PBEsol (partly with r2SCAN force constants) + T-matrix and Boltzmann transport run on 3C-silicon carbide, S_C center, net charge +2 per defect, number density 1 x 10^20/cm^3, scattering by free charge carriers excluded (remark: the same calculation in r2SCAN missed its lab check on dopants that give free carriers; the defect's scattering is probably a little low) finished: average rate of phonon scattering by defects at 2 THz = 0.076 ns⁻¹, average rate of phonon scattering by defects at 3 THz = 0.47 ns⁻¹, average rate of phonon scattering by defects at 4 THz = 2.1 ns⁻¹, average rate of phonon scattering by defects at 6 THz = 47 ns⁻¹, average rate of phonon scattering by defects at 8 THz = 120 ns⁻¹, average rate of phonon scattering by defects at 12 THz = 55 ns⁻¹
HSE06 (partly with r2SCAN force constants) + T-matrix and Boltzmann transport run on cubic diamond (carbon), O_C center, q = +1, S = 1/2, n_def = 1 × 10²⁰ cm⁻³, no scattering by free electrons or holes (remark: the same calculation in r2SCAN missed its lab check on dopants that give free carriers; leaves out scattering by the defect's spin or reorientation; from a small supercell, whose images affect the defect strongly) finished: average rate of phonon scattering by defects at 4 THz = 0.17 ns⁻¹, average rate of phonon scattering by defects at 6 THz = 0.99 ns⁻¹, average rate of phonon scattering by defects at 8 THz = 3.9 ns⁻¹, average rate of phonon scattering by defects at 12 THz = 39 ns⁻¹, average rate of phonon scattering by defects at 16 THz = 140 ns⁻¹, average rate of phonon scattering by defects at 24 THz = 120 ns⁻¹
r2SCAN + T-matrix and Boltzmann transport run on diamond cubic silicon [Fd-3m], Pb_Si center, 1 × 10²⁰ neutral defects per cubic centimeter (remark: this method missed its lab check) finished: average rate of phonon scattering by defects at 1 THz = 1.9 ns⁻¹, average rate of phonon scattering by defects at 1.5 THz = 31 ns⁻¹, average rate of phonon scattering by defects at 2 THz = 890 ns⁻¹, average rate of phonon scattering by defects at 3 THz = 48 ns⁻¹, average rate of phonon scattering by defects at 4 THz = 71 ns⁻¹, average rate of phonon scattering by defects at 6 THz = 89 ns⁻¹
PBEsol (partly with r2SCAN force constants) + T-matrix and Boltzmann transport run on beta-Ga2O3 [C2/m], As on Ga's site, octahedral Ga site, neutral, 1e20 defects/cm³ (remark: the same calculation in r2SCAN missed its lab check; the longest shear waves are probably too slow) finished: average rate of phonon scattering by defects at 1 THz = 0.20 ns⁻¹
PBEsol (partly with r2SCAN force constants) + T-matrix and Boltzmann transport run on alpha-aluminum oxide, As_O center, net charge -1 per defect, number density 1 x 10^20/cm^3, scattering by free charge carriers excluded (remark: the same calculation in r2SCAN missed its lab check on dopants that give free carriers; the defect's scattering is probably a little low) finished: average rate of phonon scattering by defects at 2 THz = 3.8 ns⁻¹, average rate of phonon scattering by defects at 3 THz = 140 ns⁻¹, average rate of phonon scattering by defects at 4 THz = 110 ns⁻¹, average rate of phonon scattering by defects at 6 THz = 310 ns⁻¹, average rate of phonon scattering by defects at 8 THz = 210 ns⁻¹, average rate of phonon scattering by defects at 12 THz = 250 ns⁻¹
HSE06 (partly with r2SCAN force constants) + T-matrix and Boltzmann transport run on alpha-gallium nitride, Ca_Ga center, net charge -1 per defect, number density 1 x 10^20/cm^3, scattering by free charge carriers excluded (remark: the same calculation in r2SCAN missed its lab check on dopants that give free carriers; the defect's scattering is probably a little low) finished: average rate of phonon scattering by defects at 1 THz = 0.15 ns⁻¹, average rate of phonon scattering by defects at 1.5 THz = 0.80 ns⁻¹, average rate of phonon scattering by defects at 2 THz = 2.7 ns⁻¹, average rate of phonon scattering by defects at 3 THz = 20 ns⁻¹, average rate of phonon scattering by defects at 4 THz = 75 ns⁻¹, average rate of phonon scattering by defects at 6 THz = 20 ns⁻¹
HSE06 (partly with r2SCAN force constants) + T-matrix and Boltzmann transport run on β-silicon nitride [P63/m], C_Si center, 1 × 10²⁰ neutral defects per cubic centimeter (remark: the same calculation in r2SCAN missed its lab check; this method makes the pure crystal's conductivity far too high) finished: average rate of phonon scattering by defects at 2 THz = 0.15 ns⁻¹, average rate of phonon scattering by defects at 3 THz = 1.4 ns⁻¹, average rate of phonon scattering by defects at 4 THz = 2.8 ns⁻¹, average rate of phonon scattering by defects at 6 THz = 13 ns⁻¹, average rate of phonon scattering by defects at 8 THz = 42 ns⁻¹, average rate of phonon scattering by defects at 12 THz = 76 ns⁻¹
r2SCAN + T-matrix and Boltzmann transport run on zinc-blende GeSi [F-43m], Al_i center, ordered structure, +1 charge state, defect concentration 1×10²⁰ cm⁻³, electron-phonon scattering neglected (remark: this method missed its lab check on dopants that give free carriers; the real, disordered material conducts heat much less well) finished: average rate of phonon scattering by defects at 0.5 THz = 0.0076 ns⁻¹, average rate of phonon scattering by defects at 1 THz = 0.13 ns⁻¹, average rate of phonon scattering by defects at 1.5 THz = 0.93 ns⁻¹, average rate of phonon scattering by defects at 2 THz = 6.7 ns⁻¹, average rate of phonon scattering by defects at 3 THz = 50 ns⁻¹, average rate of phonon scattering by defects at 4 THz = 45 ns⁻¹
HSE06 (partly with r2SCAN force constants) + T-matrix and Boltzmann transport run on ZB indium arsenide, Si_i center, net charge +2 per defect, number density 1 x 10^20/cm^3, scattering by free charge carriers excluded (remark: the same calculation in r2SCAN missed its lab check on dopants that give free carriers; the defect's scattering is probably a little low) finished: average rate of phonon scattering by defects at 0.5 THz = 0.020 ns⁻¹, average rate of phonon scattering by defects at 1 THz = 1.3 ns⁻¹, average rate of phonon scattering by defects at 1.5 THz = 40 ns⁻¹, average rate of phonon scattering by defects at 2 THz = 89 ns⁻¹
HSE06 (partly with r2SCAN force constants) + T-matrix and Boltzmann transport run on rhombohedral indium gallium zinc oxide (ZnInGaO4) [R3m], Sb_Ga center, ordered structure, neutral charge state, defect concentration 1×10²⁰ cm⁻³ (remark: the same calculation in r2SCAN missed its lab check; the real, disordered material conducts heat much less well) finished: average rate of phonon scattering by defects at 0.5 THz = 0.064 ns⁻¹, average rate of phonon scattering by defects at 1 THz = 2.2 ns⁻¹, average rate of phonon scattering by defects at 1.5 THz = 130 ns⁻¹, average rate of phonon scattering by defects at 2 THz = 56 ns⁻¹, average rate of phonon scattering by defects at 3 THz = 59 ns⁻¹, average rate of phonon scattering by defects at 4 THz = 64 ns⁻¹
PBEsol (partly with r2SCAN force constants) + T-matrix and Boltzmann transport run on zinc-blende gallium antimonide [F-43m], Mg_Ga center, net charge -1 per defect, number density 1 x 10^20/cm^3, scattering by free charge carriers excluded (remark: the same calculation in r2SCAN missed its lab check on dopants that give free carriers; the defect's scattering is probably a little low; the host's gap nearly or wholly closes in this functional) finished: average rate of phonon scattering by defects at 0.5 THz = 0.12 ns⁻¹, average rate of phonon scattering by defects at 1 THz = 4.7 ns⁻¹, average rate of phonon scattering by defects at 1.5 THz = 50 ns⁻¹, average rate of phonon scattering by defects at 2 THz = 27 ns⁻¹, average rate of phonon scattering by defects at 3 THz = 4.7 ns⁻¹
r2SCAN + T-matrix and Boltzmann transport run on bixbyite indium(III) oxide, C_O center, q = +4, C relaxed off-site to a vacancy–interstitial-like geometry, no electron–phonon scattering, defect density 1e20 cm⁻³ (remark: this method missed its lab check on dopants that give free carriers; the defect's scattering is probably a little low; the change in the bonds probably reaches beyond the atoms calculated; rough, as an atom is too loosely held to be harmonic) finished: average rate of phonon scattering by defects at 0.5 THz = 0.33 ns⁻¹, average rate of phonon scattering by defects at 1 THz = 5.5 ns⁻¹, average rate of phonon scattering by defects at 1.5 THz = 31 ns⁻¹, average rate of phonon scattering by defects at 2 THz = 110 ns⁻¹, average rate of phonon scattering by defects at 3 THz = 170 ns⁻¹, average rate of phonon scattering by defects at 4 THz = 150 ns⁻¹
r2SCAN + T-matrix and Boltzmann transport run on zinc-blende boron phosphide, Be_B center, net charge -1 per defect, number density 1 x 10^20/cm^3, scattering by free charge carriers excluded (remark: this method missed its lab check on dopants that give free carriers) finished: average rate of phonon scattering by defects at 1.5 THz = 0.014 ns⁻¹, average rate of phonon scattering by defects at 2 THz = 0.044 ns⁻¹, average rate of phonon scattering by defects at 3 THz = 0.24 ns⁻¹, average rate of phonon scattering by defects at 4 THz = 0.82 ns⁻¹, average rate of phonon scattering by defects at 6 THz = 7.3 ns⁻¹, average rate of phonon scattering by defects at 8 THz = 42 ns⁻¹
HSE06 (partly with r2SCAN force constants) + T-matrix and Boltzmann transport run on zinc-blende aluminum antimonide, B_Sb center, net charge -2 per defect, number density 1 x 10^20/cm^3, scattering by free charge carriers excluded (remark: the same calculation in r2SCAN missed its lab check on dopants that give free carriers; the defect's scattering is probably a little low) finished: average rate of phonon scattering by defects at 0.5 THz = 0.059 ns⁻¹, average rate of phonon scattering by defects at 1 THz = 1.1 ns⁻¹, average rate of phonon scattering by defects at 1.5 THz = 7.4 ns⁻¹, average rate of phonon scattering by defects at 2 THz = 36 ns⁻¹, average rate of phonon scattering by defects at 3 THz = 110 ns⁻¹
HSE06 (partly with r2SCAN force constants) + T-matrix and Boltzmann transport run on wurtzite zinc oxide, Se_O center, 1 × 10²⁰ neutral defects per cubic centimeter (remark: the same calculation in r2SCAN missed its lab check) finished: average rate of phonon scattering by defects at 1.5 THz = 6.2 ns⁻¹, average rate of phonon scattering by defects at 2 THz = 69 ns⁻¹, average rate of phonon scattering by defects at 3 THz = 45 ns⁻¹, average rate of phonon scattering by defects at 4 THz = 47 ns⁻¹
PBEsol (partly with r2SCAN force constants) + T-matrix and Boltzmann transport run on BN [F-43m], Y on B's site, neutral, 1e20 defects/cm³ (remark: the same calculation in r2SCAN missed its lab check; from a small supercell, whose images affect the defect strongly) finished: average rate of phonon scattering by defects at 3 THz = 9.4 ns⁻¹, average rate of phonon scattering by defects at 4 THz = 400 ns⁻¹, average rate of phonon scattering by defects at 6 THz = 100 ns⁻¹, average rate of phonon scattering by defects at 8 THz = 68 ns⁻¹, average rate of phonon scattering by defects at 12 THz = 110 ns⁻¹, average rate of phonon scattering by defects at 16 THz = 130 ns⁻¹